Calculated properties

formula	space group	case	theory	remark	result
a-Zr$_{2}$Al$_{2}$O$_{7}$	-	one H2 molecule, transition state at a single cell's bottleneck: centre to nearest atom of the empty glass 1.78 Å, shortest guest–glass separation H···O 1.82 Å	r2SCAN+rVV10	a learned potential made the glass; for the intact gas, which may also react with the glass; the gas only turns or shifts at the saddle	guest harm. vib. freq. (highest, glass fixed) 4080 cm⁻¹; 2nd highest harmonic eigenfrequency of the guest with the glass immobilised 1310 cm⁻¹; 3rd highest guest harmonic frequency in the frozen-host approximation 1090 cm⁻¹; 4th highest harmonic frequency of the guest (host atoms fixed) 960 cm⁻¹; 5th highest harmonic frequency of the guest (host atoms fixed) 930 cm⁻¹
monoclinic zirconia	P2$_{1}$/c	Sc dopant on a Zr site paired with a C dopant on an O site, charge state +1, S = 1, O site with 3 Zr neighbors at 2.09 Å on average, approximate C1 symmetry	HSE06	-	summed spin population Σρ(C) 1.20 electrons; summed spin population Σρ(O) 0.51 electrons; summed spin population Σρ(Sc) 0.08 electrons; summed spin population Σρ(Zr) 0.22 electrons
the reaction H2O* + Cl* → HCl* + OH* on Si/Ti-terminated Ti5Si3(0001)	-	-	rev-vdW-DF2	the program warned about an electronic state	d$_{TS}$(O-H), breaking bond 1.84 Å; H-Cl bond length in the transition state (forming bond) 1.32 Å; TS imaginary mode frequency with a frozen slab (absolute value) 136 cm⁻¹; net adsorbate charge at the transition state from Bader analysis -0.75 e; ZPE difference between transition state and initial state -0.14 eV
reaction SiH$_{2}$I$_{2}$* → SiH$_{2}$I* + I* on Si-terminated Mo$_{3}$Si(110) precovered with 3.7 PF$_{3}$ per nm²	-	in-plane cell area 1.35 nm²	RPBE//rev-vdW-DF2	not checked against measurements; the layer rearranges into a higher form than its reference, and a lower one may exist	ΔE$_{r}$ (each adsorbed species calculated separately) -0.94 eV
the reaction Ir(CO)2* → Ir(CO)* + CO* on Si-terminated IrSi(011) (axes b < a < c) precovered with 15.3 Si per nm²	-	1.57 nm² cell	r2SCAN+rVV10//rev-vdW-DF2	this method puts whole depositions too far uphill; the surface itself rearranges; the layer rearranges into a lower form than its reference; an adsorbed state may be short-lived; the layer is metastable	ΔE$_{r}$ (each adsorbed species calculated separately) 0.18 eV
the reaction chd* → cyclo[CH2CHCHCHCHCH]* + H* on Pt(111)	-	chd: 1,3-cyclohexadiene	rev-vdW-DF2	-	d$_{TS}$(C-H), breaking bond 1.53 Å; TS imaginary mode frequency with a frozen slab (absolute value) 805 cm⁻¹; net adsorbate charge at the transition state from Bader analysis 0.25 e; ZPE difference between transition state and initial state -0.13 eV
amorphous ternary oxide containing gallium and zinc in a mole ratio of 5 to 1	-	O atom (bonded to 3 Ga at 1.87 to 1.93 Å), pristine, quenched model 3	HSE06 on r2SCAN geometries	such values missed their lab check; a learned potential made the glass	nuclear quadrupole coupling constant C_Q of ¹⁷O 5.80 MHz
reaction Mo(acac)3* → Mo(CH$_{3}$C(O)CC(CH$_{3}$)O)(acac)2* + H* on Mo(110) precovered with 1.1 acac per nm²	-	1.75 nm² cell, acac: acetylacetonate	harmonic transition-state theory on rev-vdW-DF2	this method missed its lab check on clean surfaces' barriers; the layer rearranges into a higher form than its reference, and a lower one may exist; the search may have missed a lower arrangement of the layer; may be too fast, as any rise to the separated fragments isn't counted	decadic logarithm of the forward rate coefficient in s⁻¹ at 200 °C 10.8; decadic logarithm of the forward rate coefficient in s⁻¹ at 300 °C 11.3; decadic logarithm of the forward rate coefficient in s⁻¹ at 400 °C 11.7; log10 of the reactive uptake coefficient at 300 °C, excluding site blocking by the layer 0.0
uncovered (110) face of tungsten	-	band of the C-H stretch of CH bonded to two C and two W (mixed with the C-H stretch of CH bonded to two C and W; one mode per cell) at the reacting site after the step aniline → NHPh* + H* (aniline dissociates at a bond to H), in-plane cell area of 1.1 nm²	rev-vdW-DF2	not checked against measurements; the product may have lower forms	I$_{IR}$ per cell (E ⊥ surface) 0.1 km/mol
am-SiO$_{2}$ with a surface OH concentration of 4.1 per nm²	-	surface O atom (bonded to Si, and to Sb of the adsorbate; accepting an H bond from O; 0.7 Å below the adsorbate-free surface's top heavy atom; one of 2 alike) beside the adsorbed product of the step O-H* + O-Sb(NMe2)2* → (O)2Sb(NMe2)* + HNMe2 (earlier: Sb(NMe2)3 binds at O-H and loses NMe2 as HNMe2), coverage = 0.69/nm2	r2SCAN on r2SCAN+rVV10 geometries	one small patch, and a learned potential made the glass; the surface is metastable, as it has a lower form; the product may have lower forms	ground-state q$_{Bader}$(O) -1.49 e; peak-to-peak variation of the initial-state oxygen 1s shift among like atoms 0.07 eV
2H-tungsten disulfide	-	Cl dopant on a S site, net magnetization 0 μB (q = +1), 1 μB (q = 0)	r²SCAN	-	ΔQ (+1/0) 1.98 amu^½ Å; maximum ionic displacement between the +1 and 0 charge states 0.19 Å
titanium aluminum nitride Ti$_{2}$AlN	P6$_{3}$/mmc	Au diffusion by exchange with a vacancy, substitutional on the Al site, paired with V_Al	optB86b-vdW on r2SCAN geometries	not checked against measurements; activation energies built on it missed their lab check	E$_{m}$ in the (001) plane 0.76 eV; highest saddle-point energy for solute jumps, relative to the most stable solute–vacancy pair 0.62 eV